DFT results

crystal, symmetry, functional, remark, highest phonon wavenumber at q = 0 (without LO–TO splitting) [cm^-1]
potassium vanadium chloride KVCl6, #216, GGA-PBEsol, without LO-TO splitting, 344
CrGeO4, P-421m, MACE-MPA-0 (machine-learned potential), without LO-TO splitting, 671